DFT results

With AM05, we obtain for Sr₂HfPbO₆ (space group I4/m) an electron effective mass of 0.38 electron masses.
With revPBE, we obtain for Li₂CdPb (space group Fm3̄m) (lattice parameters set to Li₂MgPb values) (remark: without LO-TO splitting) a highest zone-center phonon of 266 cm⁻¹.
Calculations on NbRuC (space group P6̄2m) with PBE yield a formation energy of 0.00 eV per atom.
Calculations on Rb₂PtSi₂ (space group P3̄m1) with r²SCAN yield a theoretical band gap of 0.19 eV.
Calculations on Al₃As₂Sb (space group I4̄m2) with PBE yield a formation energy of -0.36 eV per atom.
With optB88-vdW, we obtain for CoRu (space group P2₁/m) (lattice parameters set to CoFe values) (remark: doubtful: a control may not isolate what it is meant to, or may not be quite as described) a density of states within about 0.2 eV of the Fermi level of 1.067 states/eV per atom.
Calculations on a sheet of LiCuBr2 (-1% uniaxial strain in its plane, at right angles to a shortest lattice vector) with PBE yield a mean distance to the nearest neighbour of 2.518 Å, a height between the outermost atoms of 2.817 Å, a shortest distance from Cu to its first shell of neighbours of 2.517 Å, a longest distance from Cu to its first shell of neighbours of 2.520 Å and a transverse strain in the plane of 0.044 %.
Calculations on Hf₃Al₃C₅ (space group P6₃/mmc) (at p = 2 GPa) with SevenNet-0 (machine-learned potential) yield a volume of 11.9 Å³ per atom.
With PBE, we obtain for wurtzite ZnSe (space group P6₃mc) a theoretical band gap of 1.38 eV. Experimentally, it has a band gap of 2.8 eV (wurtzite, 300 K, direct).
Calculations on TiTa₂NbN₄ (space group R3m) (at p = 4 GPa) with PBE yield a density of states within about 0.2 eV of the Fermi level of 0.435 states/eV per atom.
Calculations on SnGe (space group I212121) (-2.4% biaxial strain in the (001) plane) with GFN1-xTB (tight binding) yield an energy relative to the unstrained cell of 7.823 meV/atom and a mean in-plane stress, positive in tension of -1.860 GPa.
Calculations on zinc-blende SiC (-0.5% isotropic strain within the (001) plane) with GW (G₀W₀@PBE) yield a theoretical smallest direct gap of 5.593 eV. In experiments on unstrained SiC (cubic, F-43m), the smallest direct gap is 6.0 eV (300 K).
Calculations on K2OsBr6 (space group Fm-3m) with LDA yield a formation energy of -1.17 eV per atom.
With rVV10, we obtain for YIn₂GaO₆ (space group P6̄m2) (remark: doubtful) a hole mass (harmonic mean over directions) of 2.071 m_e.
With PBEsol+SOC, we obtain for ZrTa₂Nb₂N₅ (space group I4/mmm) (remark: doubtful: it includes the strain energy of another functional's geometry) a formation energy of -1.26 eV per atom.
Calculations on Bi2Sb2Se3Te3 (space group Cm) with PET-OMat-S+D3(BJ) (machine-learned potential) (remark: without LO-TO splitting) yield a highest zone-center phonon of 197 cm⁻¹.
Calculations on SnPb3C2Ge2 (space group P3m1) with PET-OMAD-S (machine-learned potential) (remark: without LO-TO splitting) yield a highest zone-center phonon of 551 cm⁻¹.
With PBE+D3(BJ), we obtain for HgO (space group P3₂21) (remark: doubtful) a theoretical band gap of 1.18 eV. Experiment gives HgO (montroydite, Pnma) a band gap of 1.9 eV.
With PBE+D3(BJ), we obtain for InGa₃Se₄ (space group P3m1) a formation energy of -0.52 eV per atom.
With PBE, we obtain for ScTaGe₄ (space group F222) (+0.8% [100] uniaxial strain) a theoretical band gap of 0.00 eV.
Calculations on Ni9In3C (space group P4/mmm) with PBE yield a theoretical band gap of 0.00 eV.
Calculations on TaWSe₄ (space group P6̄m2) with PBE yield a theoretical band gap of 0.00 eV.
Calculations on ScAlN2 (space group C2/m) (+3% biaxial strain in the (001) plane) with HSE06 yield a theoretical smallest direct gap of 2.666 eV.
Calculations on InGa2Bi3 (space group P3m1) with PBEsol yield a density of states within about 0.2 eV of the Fermi level of 0.140 states/eV per atom.